Computed values

Calculations on L21 Rh2CuSn with rev-vdW-DF2 yield an energy of formation of -0.08 eV per atom. With AM05, we obtain for Ta5NbC3 (space group P3m1) (remark: doubtful: it includes the strain energy of another functional's geometry) an energy of formation of -0.64 eV per atom. With PET-OMat-S (machine-learned potential), we obtain for Ba2CrSbO6 (space group Fm-3m, #225) ((111)-plane biaxial strain: +1.5%) a lowest optical phonon at the zone centre (negative if imaginary) of 108.6 cm⁻¹. With HSE12s, we obtain for InGaS2 (space group Pmn2_1, #31) a calculated smallest direct gap of 2.660 eV. Calculations on Y2Ni2Si (space group Immm, #71) with HSE06 yield a calculated band gap of 0.00 eV. With r2SCAN, we obtain for NaAg3TiSe4 (space group P-43m, #215) a volume of 27.0 Å³ per atom. Calculations on Fr4Au4Se3S (space group Imm2, #44) with r2SCAN yield a hole mass (harmonic mean over directions) of 0.869 m_e, a highest zone-centre vibration of the computed cell of 324.1 cm⁻¹ and an energy of mixing from FrAuSe and FrAuS in the Cmcm structure of 0.942 meV/atom. With PET-MAD-S 1.6 (machine-learned potential), we obtain for Na2Ba2BiSb (space group P-4m2, #115) an elastic constant C44 of 7.53 GPa, a Poisson's ratio (Hill average) of 0.306, a longitudinal speed of sound in a polycrystal of 2.871 km/s, a transverse speed of sound in a polycrystal of 1.519 km/s and an elastic Debye temperature of 145.1 K. With PBEsol, we obtain for Mg4Te3S (space group Cm) (remark: without LO-TO splitting) a top optical phonon of 308 cm⁻¹. With r2SCAN, we obtain for Pt2CuGa (space group I4/mmm, #139) an energy of formation of -0.52 eV per atom. With optB88-vdW, we obtain for TaW3B4 (space group Pmm2, #25) (remark: doubtful: it includes the strain energy of another functional's geometry) an energy of formation of -0.41 eV per atom. With PBEsol, we obtain for HfMoZrCN2 (space group Cmcm, #63) a volume of 11.3 Å³ per atom.